First-principles data

Calculations on H at an interstitial site in amorphous In-Ga oxide (In:Ga = 2:1 at. ratio) (charge -1, with H bonded to In at 1.78 Å, In at 2.00 Å, and 2.22 Å from the nearest O) with DFT-r2SCAN (remark: a learned potential made the glass; this method's wavenumbers just missed their lab check) yield a highest harmonic wavenumber of H of 1627 cm-1 and a Bader charge of H of -0.41 e.

Calculations on interstitial F in zinc-blende GeSi (F-43m) with r²SCAN with HSE06 band edges (remark: a lower state may be missing) yield a transition level above valence band (+1/-1) of 0.32 eV and a transition level below conduction band (+1/-1) of 0.78 eV.

With LAK on r²SCAN geometries, we obtain for an O atom (bonded to 2 In and 2 Zn at 1.87 to 2.49 Å) in amorphous In-Ga-Zn oxide (In:Ga:Zn = 5:1:3) (defect-free, quenched sample 2) (remark: such values missed their lab check; a learned potential made the glass) a quadrupole coupling C_Q of ¹⁷O of -2.08 MHz.

Calculations on an O atom (bonded to 3 Ga; 3.90 Å from the defect) at interstitial H (charge +1; as a hydroxyl; nearest metals Ga at 2.5 Å, Zn at 2.6 Å, Ga at 2.8 Å, Ga at 3.4 Å and Zn at 3.5 Å) in amorphous Ga-Zn mixed oxide with a molar Ga-to-Zn ratio of 5:1 with LAK on r²SCAN geometries (remark: such values missed their lab check; a learned potential made the glass; includes a lasting rearrangement of the glass) yield a quadrupole coupling C_Q of ¹⁷O of 5.43 MHz.

With HSE06-D3(BJ)//r²SCAN+rVV10, we obtain for the reaction O-H* + MoOCl4 → O-MoOCl3* + HCl at a full inhibitor layer of bis(dimethylamino)dimethylsilane (bound by SiMe2(NMe2)2 + H* → SiC4H12N* + C2H7N; 1.8 per nm²), less one molecule per cell, on a-Al₂O₃ with an OH site density of 7.2 sites/nm² (1.11 nm² cell) (remark: not checked against measurements; one patch of a glass that a learned potential made; the slab has a lower form) a transition-state energy (relative to the separated reactants) of -1.03 eV, an activation barrier (from the adsorbed state) of 0.29 eV and a shift of the transition-state energy by the inhibitor (inhibited less uninhibited surface, each at its best site) of 0.35 eV.

Calculations on wurtzite AlN with Lu on 33.3% of the cation sites ((0001) film at +1% biaxial strain, one quasi-random Al32Lu16N48 cell, uniform polarization reversal through the layered hexagonal structure) with DFT-PBEsol (remark: the same calculation in r2SCAN+rVV10 missed its lab check; real films switch at far lower fields) yield an intrinsic coercive field from the path's steepest slope (forward) of 20.9 MV/cm and an intrinsic coercive field from the path's steepest slope (backward) of 20.8 MV/cm.

Calculations on the dissociation of SiH₃Cl* into SiH₂Cl* and H* on the Si-terminated C54 TiSi₂(111) surface precovered with 10.3 Cl atoms/nm² (1.36 nm² cell) with rev-vdW-DF2 (remark: not checked against measurements; the surface itself rearranges; the layer rearranges into a lower form than its reference; an adsorbed state may be short-lived; the layer has a lower arrangement that the search missed; may include a further rebuilding of the surface) yield a reaction energy (each species adsorbed separately) of -0.23 eV.

With scalar-relativistic LDA, we obtain for a pair of neutral P and Te atoms in vacuum (lowest electronic state found, relative to the separate atoms) (remark: not checked against measurements) an interaction energy (0.6 Å apart) of 849.6 eV, an interaction energy (0.7 Å apart) of 511.9 eV, an interaction energy (0.8 Å apart) of 312.9 eV, an interaction energy (0.9 Å apart) of 198.6 eV, an interaction energy (1 Å apart) of 130.6 eV and an interaction energy (1.1 Å apart) of 87.77 eV.

Calculations on the aqueous cleavage of the Si-O bond of Si(CH3)(OH)2-OSiH3 (a cluster model of a low-k organosilicate) by water (helped by NH4⁺) (3 further explicit waters, etchant at 1 mol/L, associative path) with ωB97M-V/C-PCM//B3LYP-D4 (remark: this method missed its lab check; the change with temperature is unreliable) yield a log10 of the Eyring rate per bond in s⁻¹ (80 °C, 1 mol/L of etchant) of -7.1.

With RPBE//rev-vdW-DF2, we obtain for CH₂N(CH₂)NH₂* → CH₂NCH₂* + NH₂* on Cu(111) (remark: not checked against measurements) a reaction energy (each species adsorbed separately) of -0.72 eV.

Calculations on gaseous GeMe3Br (name: bromotrimethylgermane) with ωB97M-V//ωB97X-D3(BJ) (remark: the ion is at best metastable) yield a Ge 4p share of the extra electron's orbital in the fragmented anion of 66 %, a C 2p share of the extra electron's orbital in the fragmented anion of 12 %, a Ge 4s share of the extra electron's orbital in the fragmented anion of 9 %, a H 1s share of the extra electron's orbital in the fragmented anion of 9 % and a root-mean-square radius of the extra electron's orbital in the fragmented anion of 1.9 Å.

Calculations on a pair of neutral As and Te atoms in vacuum (lowest electronic state found, spin-unrestricted) with scalar-relativistic Hartree-Fock (remark: the basis may hold a barely bound electron too tightly; unlike r2SCAN's) yield a net number of unpaired spins (0.4 Å apart) of 3.

Calculations on a surface Si atom (bonded to 3 Co and 3 Si, and to Cl of the adsorbate; 0.1 Å below the adsorbate-free surface's top heavy atom) beside reacted AlMe2Cl (split into CH3AlCl (on Co and Si) and CH3 (on Si)) on bare CoSi2(111), ending in a Si-Co-Si trilayer (coverage 0.91 per nm²) with r²SCAN on r²SCAN+rVV10 geometries (remark: other products may be lower) yield a Bader charge of Si (ground state) of 0.77 e and a Bader charge of Si (with the core hole, counting its charge) of -0.16 e.

Calculations on the reaction H2* → 2 H* on Rh(111) with r²SCAN+rVV10//rev-vdW-DF2 (remark: the same calculation in rev-vdW-DF2 missed its lab check; it probably has a faster way to split; the slab's lower magnetic state isn't used) yield an activation barrier from the adsorbed reactant of 0.01 eV and an energy of the transition state relative to the gas-phase reactant of -0.64 eV.

With LAK on r²SCAN geometries, we obtain for an O atom (neighbours Ga at 1.83 Å (which has 4 O), In at 2.07 Å (5 O), In at 2.27 Å (5 O); 2.6 Å from the defect) at interstitial H (charge -1; as H on metal; nearest metals In at 1.9 Å, In at 2.0 Å, In at 3.6 Å, In at 3.7 Å and In at 3.7 Å) in a-InGaZnO₄ at a low density of 5.53 g/cm³ (remark: such values missed their lab check; a learned potential made the glass; usually not the lowest form at this charge) a quadrupole coupling C_Q of ¹⁷O of 3.34 MHz and a field-gradient asymmetry η of 0.73.

With DFT-r2SCAN, we obtain for an O atom (bonded to 1 In and 3 Zn at 1.97 to 2.07 Å) in amorphous In-Zn mixed oxide with a molar In-to-Zn ratio of 1:2 (defect-free, quenched sample 2) (remark: such values missed their lab check; a learned potential made the glass) a quadrupole coupling C_Q of ¹⁷O of -1.20 MHz and a field-gradient asymmetry η of 0.47.

With ωB97M-V//ωB97X-D3(BJ), we obtain for gaseous SiF2(OSiH3) (name: difluoro(siloxo)silicon) (remark: not checked against measurements) a vertical ionization energy of 9.47 eV, an adiabatic ionization energy of 7.75 eV, a vertical electron affinity of 1.45 eV, an adiabatic electron affinity of 2.40 eV and an anion vertical detachment energy of 3.34 eV.

With ωB97X-D3(BJ), we obtain for gaseous MgMe2⁻ (doublet, anion of: dimethylmagnesium) (remark: the ion is at best metastable) a Hirshfeld charge on the Mg atom of 0.00 e, a Hirshfeld charge on each methyl ligand of -0.50 e, a Hirshfeld spin population on the Mg atom of 0.76 and a Hirshfeld spin population on each methyl ligand of 0.12.

Calculations on the reaction Al(Me-amd)(CH3)* → Al(CH3)* + Me-amd* on Al/Ir-terminated IrAl(110) (Me-amd: N,N'-dimethylacetamidinate) with rev-vdW-DF2 (remark: this method missed its lab check; the saddle has no imaginary mode on a rigid slab) yield an activation barrier from the adsorbed reactant of 0.22 eV.

Calculations on substitutional Ag on the B site (Ag_B) in freestanding monolayer h-BN with dielectric-dependent range-separated hybrid r²SCAN yield a most stable charge with Fermi level in mid gap of 0.00 e, a highest stable charge of 1 e and a lowest stable charge of -2 e.

With ωB97X-D3(BJ), we obtain for gaseous iBu⁺ (singlet, rearranged, cation of: isobutyl radical) a shortest C-C distance of 1.464 Å and a shortest C-H distance of 1.098 Å.

Calculations on trisilylamine adsorbed on a free monolayer of MoS2 (coverage 0.72 per nm², intact) with r²SCAN+rVV10 yield a deformation energy of the surface of 0.00 eV, a deformation energy of the adsorbate of 0.05 eV, an interaction energy of the deformed adsorbate and surface of -0.50 eV and a nonlocal dispersion term of the adsorption energy of -0.38 eV.

Calculations on the O-site N dopant in amorphous InGaZnO (In/Ga/Zn = 5/1/6) (charge -1, as a nitride ion, with N bonded to Zn at 1.92 Å, Zn at 1.93 Å, Zn at 1.96 Å, In at 2.12 Å) with DFT-r2SCAN (remark: a learned potential made the glass; in a larger cell the conduction band may take its electrons) yield a highest harmonic wavenumber of the defect's atoms, with the host held of 595 cm-1 and a Bader charge of that N of -1.51 e.

With PBE0-D3(BJ)//ωB97X-D3(BJ), we obtain for the gas-phase dissociative ionization e⁻ + n-C3F7OCF=CF2 → n-C3F7⁺ + CF2CFO + 2 e⁻ (parent molecule: perfluoro(propyl vinyl ether)) a thermochemical threshold energy at 0 K of 11.08 eV.